First-principles data

Formula	Space group	System	Functional	Theoretical energy band gap [eV]
(110) F3InTl surface	C2/m	thickness t = 8.4 Å	HSE06 hybrid DFT	3.8
CaNb3O8	Cm	-	r2SCAN meta-GGA	0.0
AgBaLaS3	P21/m	-	HSE06 hybrid DFT	2.4
(001) Bi2CaO4 surface	C2/m	thickness t = 12.2 Å	HSE06 hybrid DFT	3.2